Simulation summary

the aqueous cleavage of the Si-O bond of SiF-O at a corner of the cube Si8O12, whose other corners bear H (a cluster model of SiO2) by H3PO4 (with 3 extra explicit water molecules and 1 M etchant, via an associative route) was studied in ωB97M-V/C-PCM//B3LYP-D4 (remark: this method missed its lab check), where its Δ‡G at 25 °C (greatest increase from the reactants or any preceding local minimum) equals 84.3 kJ/mol and its log10(k<sub>Eyring</sub>/s⁻¹) per bond at 25 °C with 1 mol/L etchant equals -2.0.
Within r2SCAN on r2SCAN+rVV10 geometries, a surface Ti atom (bonded to 3 O and 3 N; 1.1 Å below the surface's top heavy atom; one of 12 alike) of TiN(111) covered by 2/3 ML O + 1/3 ML OH, both on the N sites that continue the bulk lattice (remark: an idealized termination) is found to have a ground-state Bader charge of Ti of 1.96 e and a Bader charge on core-ionised Ti, counting the hole's positive charge of 1.58 e.
Within ωB97M-V/C-PCM//B3LYP-D4 with no outer waters, the aqueous equilibrium [Co(H2O)6]²⁺ + C2H4NO2⁻ ⇌ [Co(C2H4NO2)(H2O)4]⁺ + 2 H2O (ligand, in any protonation state: glycinate) (remark: the same calculation in ωB97M-V/SMD missed its lab check) is found to have a log10 of the association constant at 25 °C of 17.4.
Within r2SCAN+rVV10//rev-vdW-DF2, solid Zr(C5Me5)(CH6B)3 (CH6B has SMILES [BH3-]C) (molecular solid, space group P43, 4 formula units in the primitive cell) (remark: the same calculation in rev-vdW-DF2 missed its lab check on differences between like compounds) is found to have a static-lattice sublimation energy of 113.2 kJ/mol and a heat of sublimation at 298 K (approximated as static energy − 2RT) of 108.2 kJ/mol.
Within transition-state theory on optB88-vdW//r2SCAN+rVV10, the reaction Mo(cht)(CO)3 → Mo(cht)(CO)2* + CO* (Mo(cht)(CO)3 = tricarbonyl(cycloheptatriene)molybdenum) at a full inhibitor layer of acetylacetone (enol) (bound by Hacac → C5H7O2* + ½ H2; 3.3 per nm²), less one molecule per cell, on clean Mo(110) (supercell area 1.54 nm², p<sub>gas</sub> = 10 Pa) (remark: not checked against measurements; a higher saddle may lie on the way; a spectator ligand has slipped on or left its metal; no saddle was found; the product can fall back, so it assumes a further step that takes 1 s; the products lie above the transition state; with estimated vibrations) is found to have a log10(net TOF / s⁻¹) at 150 °C, without competing reactions of -5.0, a log10(net TOF / s⁻¹) at 250 °C, without competing reactions of -7.2 and a log10(net TOF / s⁻¹) at 350 °C, without competing reactions of -8.7.
Within r2SCAN+rVV10, a free-standing (010) slab of antipolar orthorhombic (Pbca) ZrO<sub>2</sub> with 6 cation layers (-3% biaxially strained bare slab, indexed to a 10.1 × 5.3 × 5.1 Å cell) (remark: not checked against measurements) is found to have a surface energy γ (mean of both faces, relative to the equally strained crystal) of 2.09 J/m^2, an energy above the unstrained bulk P21/c phase of 616.8 meV per cation, an energy of the equally strained parent crystal relative to the unstrained bulk monoclinic (P21/c) phase of 92.3 meV per cation and an absolute vacuum-level difference between the two surfaces of 0.00 eV.
A Si atom (in Cl5Si2; bonded to 3 Cl and Si) of reacted Si2Cl6 (split into Cl5Si2 (on Al and O) and Cl (on Al)) on Al<sub>2</sub>O<sub>3</sub>(0001) (α phase, clean surface) (surface coverage 0.73 nm⁻²) was studied in PBEsol ΔSCF on r2SCAN+rVV10 geometries (remark: not checked against measurements; other products may be lower), where its ΔBE(Si 2p3/2) vs. Si bonded to 3 Cl and Si in Si<sub>2</sub>Cl<sub>6</sub>(g) equals -1.77 eV.
Within LAK on r2SCAN geometries, a Zn atom (neighbours O at 1.87, 1.95, 1.97 and 2.12 Å; nearest metal Zn at 2.87 Å; 4.55 Å from the defect) at interstitial H (charge 0; as H on metal; nearest metals In at 1.9 Å, Ga at 2.5 Å, In at 3.0 Å, Zn at 3.2 Å and In at 3.3 Å) in amorphous In-Ga-Zn oxide (In:Ga:Zn = 2:1:1) (remark: a learned potential made the glass; the structure isn't a minimum in HSE06; the isotropic part lacks core polarization; this form is never the stable one in HSE06) is found to have an A<sub>iso</sub>(⁶⁷Zn) of -6.0 MHz, a ⁶⁷Zn HFC tensor principal value of least magnitude of -3.3 MHz, a ⁶⁷Zn hyperfine tensor eigenvalue of second-largest magnitude of -6.9 MHz and a ⁶⁷Zn hyperfine coupling A<sub>zz</sub> (largest-magnitude principal value) of -8.0 MHz.
the gas-phase reaction YCl3 → YCl2 + Cl was studied in a collision-limit estimate on PBE0-D3(BJ) (remark: not checked against measurements), where its log10 of the upper limit to the high-pressure-limit rate constant (s⁻¹) at 200 °C equals -39.2, its log10 of the upper limit to the high-pressure-limit rate constant (s⁻¹) at 300 °C equals -29.4 and its log10 of the upper limit to the high-pressure-limit rate constant (s⁻¹) at 400 °C equals -22.5.
A loss peak (mostly the N-H stretch of weakly hydrogen-bonded NH bonded to two Si) in the infrared difference spectrum (after less before, reacting groups only, field normal to the surface, 20 cm-1 line width) of the step N-H* + Hf(OMe)4 → N-Hf(OMe)3* + MeOH on NH<sub>2</sub>/NH-terminated β-Si<sub>3</sub>N<sub>4</sub>(0001) (6.0 NH<sub>2</sub> nm⁻², 6.0 NH nm⁻²) (A<sub>cell</sub> = 1.5 nm²) was studied in r2SCAN+rVV10 (remark: not checked against measurements; the product may have lower forms), where its loss of infrared intensity per cell, expressed as that of a single line of equal height equals 25 km/mol.
a free pair of neutral nitrogen and hafnium atoms (for the lowest-energy unrestricted determinant found) was studied in scalar-relativistic CCSD(T) (remark: less sure, as one determinant describes the pair poorly; unlike r2SCAN's), where its number of spin-up minus spin-down electrons with the atoms 0.8 Å apart equals 1.
Within B3LYP-D4/C-PCM, the first transition state in the aqueous oxidation of the Si-H bond of Si(SiH3)(NH2)(OH)-H (a cluster model of silicon with nitrogen) by HO2⁻ (3 further explicit waters, etchant at 1 mol/L, multistep oxidation; at this point: Si-O forms) is found to have a Si-H bond distance (bond to the leaving group) of 1.508 Å, an imag. freq. (abs. value) of 76 cm^-1, a Si-O distance (forming bond) of 2.336 Å and a ∠(incoming group···central atom–leaving group) of 177 degrees.
the vapor-phase reaction of the amidinate Ir(Me-amd)(CO)<sub>2</sub> with NH<sub>3</sub> yielding IrH(Me-amd)(NH<sub>2</sub>)(CO)<sub>2</sub> (Me-amd: N,N'-dimethylacetamidinate) was studied in ωB97M-V//ωB97X-D3(BJ) (remark: this method missed its lab check on activation energies), where its singlet TS enthalpy relative to isolated reactants (T = 298 K) equals 147.6 kJ/mol.
A C atom (bonded to 3 H and Al; C-Al 1.99 Å; one of 2 alike) of intact adsorbed AlMe3 on α-cristobalite SiO<sub>2</sub>(101) surface with 4.9 single silanol groups per nm² (surface coverage 0.61 nm⁻²) was studied in PBEsol ΔSCF on r2SCAN+rVV10 geometries (remark: its lab check passed, but had no case like this), where its C 1s binding energy (referenced to the vacuum level of the adsorbate-free surface, calibrated to one measured line) equals 288.60 eV.
Within rev-vdW-DF2, Rh on Al(111) in pseudomorphic registry (remark: the same calculation in r2SCAN+rVV10 missed its lab check on wetting) is found to have a ΔE per atom for adding monolayer 1 from unstrained bulk metal (< 0 for wetting) of -0.43 eV, a layer 2 addition energy per atom, relative to the equilibrium bulk metal of 0.61 eV, a layer 3 addition energy per atom, relative to the equilibrium bulk metal of 0.06 eV, a change in surface energy on adding the first monolayer, relative to the bulk metal of -0.98 J/m^2, a per-atom atomization energy of the first adsorbed monolayer, to free atoms and the bare substrate of 6.55 eV and an energy per atom to bury the first monolayer beneath the top substrate layer of -0.96 eV.
Within r2SCAN-D4//ωB97X-D3(BJ), the reaction CF<sub>3</sub>OCH<sub>3</sub>(g) + e⁻ → CH<sub>3</sub>OCF<sub>2</sub>(g) + F⁻(g) (parent molecule: methyl trifluoromethyl ether) (remark: not checked against measurements) is found to have a thermochemical onset at 0 K of 2.02 eV.
An O atom (bonded to 1 In and 2 Zn; 3.30 Å from the defect) at an O vacancy holding one H (charge +1; as H on metal; the missing O was bonded to 1 In, 2 Ga and 1 Zn; nearest metals Ga at 1.8 Å, Zn at 2.0 Å, Ga at 2.3 Å, In at 2.6 Å and In at 3.3 Å) in amorphous In-Ga-Zn oxide (In:Ga:Zn = 2:1:3) was studied in DFT (r2SCAN) (remark: such values missed their lab check; a learned potential made the glass), where its C_Q(¹⁷O) equals 5.47 MHz and its asymmetry parameter of the nuclear quadrupole interaction equals 0.31.
4H-SiC (P63mc) with N on 2.78% of the C sites (1.3×10²¹ cm⁻³) (periodic array of neutral dopants, site beside 4 Si (hexagonal), at the undoped r2SCAN lattice, site symmetry 3m, no spin-orbit coupling) was studied in LAK on r2SCAN geometries (remark: not checked against measurements; another form is close in energy, and other methods may prefer it), where its number of conduction electrons per impurity atom equals 1.
the CsCl-type RhAl(110) / about 10 Å of melt-quenched TaN / CsCl-type RhAl(110) junction (ensemble mean of 3 small samples, stack listed upward from the bottom, close-packed rows parallel) was studied in r2SCAN + Landauer transport (remark: this method missed its lab check on sharp joins of pure metals; a learned potential made the glass), where its resistance-area product equals 10.7 fΩ m².
Within r2SCAN+rVV10, one In atom on free-standing monolayer 1H-MoS2 with Re in place of one Mo (remark: not checked against measurements) is found to have a cross-layer diffusion barrier starting at the landing site of 5.87 eV.
the gas-phase ion-pair formation e⁻ + GaMe(NMe3) → Ga(NMe3)⁺ + CH3⁻ + e⁻ was studied in r2SCAN-D4//ωB97X-D3(BJ) (remark: not checked against measurements), where its thermochemical onset at 0 K equals 7.40 eV.
Within DFT (r2SCAN), P_Ta substitutional defect in amorphous TaN (averaged over sites) (remark: not checked against measurements; a learned potential made the glass) is found to have a substitutional formation energy referenced to bulk P and bulk Ta of 2.68 eV.
S on N's site next to a vacancy of N in wurtzite AlN (P63mc) (charge 0, atom: Al with 2 N at 1.89 to 1.90 Å, 1 S at 2.31 Å and 1 Al at 2.54 Å, 1.7 Å from the defect) was studied in r2SCAN ΔSCF (remark: such values missed their lab check, which had only other elements), where its Al 2p core-level shift (CLS) referenced to the ideal bulk crystal equals -0.88 eV, its Al 2p initial-state CLS vs. defect-free bulk equals -0.27 eV and its core-hole screening component of the aluminum 2p XPS chemical shift vs. the defect-free crystal equals -0.61 eV.
Within HSE06-D3(BJ)//r2SCAN+rVV10, the reaction Si-H* + SiH3(NSi2H6) → Si-NSi2H6* + SiH4 (ligand's swap with surface hydrogen) on H:Si(100)-2×1 with both atoms of every dimer singly terminated (lateral cell size 1.18 nm²) (remark: its k-points omit Γ, so the gap may be too wide; the saddle covers only part of the step) is found to have a calculated E<sub>gap</sub> (thin slab, incl. surface states, TS) of 1.96 eV.
A surface O atom (bonded to 3 Ga; 4.1 Å below the adsorbate-free surface's top heavy atom) beside intact adsorbed AlCl3 on amorphous InGaZnO<sub>4</sub> with a surface OH density of 6.9 nm⁻² (surface coverage 0.86 nm⁻²) was studied in r2SCAN on r2SCAN+rVV10 geometries (remark: one small patch, and a learned potential made the glass; the surface is metastable, as it has a lower form; a bond of the surface opens), where its ground-state Bader charge of O equals -1.30 e and its Bader charge on core-ionised O, counting the hole's positive charge equals -0.80 e.
the aqueous cleavage of the Si-O bond of Si(CH3)3-OSiH3 (a cluster model of a low-k organosilicate) by NH2O⁻ (3 further explicit waters, etchant at 1 mol/L, associative path) was studied in ωB97M-V/SMD//B3LYP-D4 (remark: this method missed its lab check), where its ΔG(separated reactants → reactant complex) at 25 °C equals 31.4 kJ/mol, its G<sub>rel</sub> of the 1st TS (forming Si–O bond, 25 °C, zero at separated reactants) equals 45.6 kJ/mol, its G(adduct intermediate) − G(separated reactants) at 25 °C equals 38.7 kJ/mol, its Gibbs free energy of TS2 (Si–O bond cleavage) relative to the separated reactants at 25 °C equals 53.9 kJ/mol and its Gibbs free energy of the product complex relative to the separated reactants at 25 °C equals 6.9 kJ/mol.
Within rev-vdW-DF2, a layer of adsorbed CH<sub>3</sub>C on silicon-terminated TaSi<sub>2</sub> (10-12) (lateral cell area: 1.53 nm²) (remark: not checked against measurements; the surface itself rearranges) is found to have an E<sub>form</sub> per adsorbate (mean, 7.9 nm⁻², reference states CH<sub>4</sub>(g), H<sub>2</sub>(g)) of 1.93 eV, an E<sub>form</sub> per adsorbate (mean, 8.5 nm⁻², reference states CH<sub>4</sub>(g), H<sub>2</sub>(g)) of 2.03 eV, an E<sub>form</sub> per adsorbate (mean, 9.8 nm⁻², reference states CH<sub>4</sub>(g), H<sub>2</sub>(g)) of 2.24 eV and an E<sub>form</sub> per adsorbate (mean, 10.5 nm⁻², reference states CH<sub>4</sub>(g), H<sub>2</sub>(g)) of 2.35 eV.
the elementary step CH<sub>2</sub>C(O)CHC(C)O* + O* → CHC(O)CHC(C)O* + OH* on Rh(211) was studied in rev-vdW-DF2 (remark: not checked against measurements), where its ΔE<sub>r</sub> (each adsorbed species calculated separately) equals 0.06 eV.
Within DFT (r2SCAN), (Lu, Ta) co-doped monoclinic HfO<sub>2</sub> (P21/c) with 3.12% Lu and 3.12% Ta on the cation sites (zero pressure, one Hf<sub>30</sub>LuTaO<sub>64</sub> SQS) (remark: not checked against measurements) is found to have an energy relative to the polar orthorhombic Pca2_1 phase of -59.6 meV per formula unit.
surface decomposition of CH<sub>3</sub>C* to CH<sub>2</sub>C* + H* on the Si termination of TiSi<sub>2</sub>(111) in the C54 phase was studied in rev-vdW-DF2 (remark: this method missed its lab check), where its activation energy from the adsorbed reactant equals 0.64 eV.
ZrO<sub>2</sub> (polar orthorhombic Pca2₁) doped with In on 12.5% of the cation sublattice and charge-balanced by vacancies on 3.12% of O sites (zero pressure, one Zr<sub>28</sub>In<sub>4</sub>O<sub>62</sub> SQS) was studied in r2SCAN+rVV10, where its average volume per cation equals 34.15 Å3 and its mean polar displacement of the anions from their fluorite sites equals 0.242 Å.
gaseous SnH2(PH3) (name: dihydrido(phosphine)tin) was studied in B2GP-PLYP-D3(BJ)//ωB97X-D3(BJ) (remark: not checked against measurements), where its IE_v equals 8.01 eV, its adiabatic IE equals 7.44 eV, its AEA (anion consists of loosely bound fragments) equals 0.56 eV and its VDE (fragmented anion, loosely held together) equals 1.23 eV.